Q: What does PBEsol give for intermetallic FeZn₂ (I4/mmm, No. 139)?
A: The density of states within about 0.2 eV of the Fermi level is 0.395 states/eV per atom, the mean Fermi velocity is 5.510 10⁵ m/s, the spin polarisation near the Fermi level is -9.28 % and the largest spin moment on one atom is 2.298 μB.

Q: What does HISS give for a (100) film of intermetallic Ta₄Mo (about 11 Å thick ({210} on the underlying cubic axes), with Zr for the outermost Ta)?
A: The density of states within about 0.2 eV of the Fermi level is 0.855 states/eV per atom.

Task: estimate the HSE06+D3(BJ) result for vanadium chromium sulfide (V₂CrS₆) (C2/m, No. 12) (remark: doubtful: it includes the strain energy of another functional's geometry).
Answer: energy of formation -0.98 eV/atom

Task: estimate the AM05 result for NiIn₂GeO₆ (R3, No. 146).
Answer: largest spin moment on one atom 1.541 μB